crystal  space group  system  method  remark  result
rhombohedral MgCd3STe3 (11-20) surface  R3m, #160  slab thickness = 11.2 Å  HISS  -  ionization potential (IP) 6.25 eV
tetragonal Mg2CdZn2S5 (1 0 0) surface  I-4m2, #119  slab thickness = 7.8 Å  r²SCAN  -  mean nearest-neighbour distance 2.353 Å; separation of the film's two opposite outermost atomic planes 6.719 Å; closest atom–atom distance 2.277 Å
tetragonal TiCrCo2  P4/mmm, #123  neutral antisite chromium on the titanium sublattice (Cr_Ti), 32-atom supercell  r²SCAN  doubtful  electronic density of states near the Fermi level (within about 0.4 eV) 0.510 states/eV per atom; degree of spin polarisation around EF 69.39 %; cell spin magnetic moment 34.93 μ_B; largest atomic spin magnetic moment 2.469 μ_B
gray arsenic  R-3m, #166  ultrathin sheet, 2 ML  LDA  -  ionization potential (IP) 4.39 eV
trigonal FePb2C6N6  P-3, #147  -  HSE06  -  calculated energy gap 4.75 eV
tetragonal Ce2Pd2Cd  P4/mbm, #127  -  PBEsol+SOC  -  electronic density of states near the Fermi level (within about 0.2 eV) 2.979 states/eV per atom; largest atomic spin magnetic moment 0.456 μ_B; largest orbital moment magnitude on any atom 0.507 μ_B
CdI2-type hafnium diselenide  -  rhenium replacing hafnium (Re_Hf), substitution level 1/18  r²SCAN  -  cell spin magnetic moment 3 μ_B; largest atomic spin magnetic moment 2.045 μ_B
tetragonal Na2SrCoO4 (1 0 0) surface  I-4, #82  slab thickness = 11.4 Å  PBEsol  -  ionization potential (IP) 4.84 eV
Ti4Al5  I4/mmm  -  r²SCAN  -  average volume per atom 16.0 Å³ per atom
MgVO3  Cmcm  Ti substituting for V, 1 in 6  r2SCAN+rVV10  -  cell spin magnetic moment 5 μ_B; largest atomic spin magnetic moment 0.788 μ_B
monoclinic La3Ag5Zn6  C2/m, #12  neutral interstitial carbon (C_i), relative to the pure elements, supercell of 28 atoms  HSE06  doubtful: it includes the strain energy of another functional's geometry  energy of formation 2.25 eV
tetragonal BaPd2Sb2 (1 0 0) surface  P4/nmm, #129  slab thickness = 7.1 Å  PET-OMat-S (machine-learned potential)  -  γ_surf 0.57 J m⁻²
tetragonal KNaGdTaO5  P4/nmm, #129  -  r²SCAN  -  largest atomic spin magnetic moment 6.944 μ_B
rhombohedral CaCr2HfO6  R3, #146  neutral calcium-site vacancy (V_Ca), relative to the pure elements, supercell of 40 atoms  HSE06  doubtful: it includes the strain energy of another functional's geometry  energy of formation 9.03 eV
tetragonal CaRuIrSi2  I-4m2, #119  -  r²SCAN  -  lattice constant a 4.143 Å; cell parameter along the c axis 9.777 Å
Bi3AsSe3  P21/m  (010) surface, 4.2 Å film  r²SCAN  -  calculated minimum direct energy gap 1.086 eV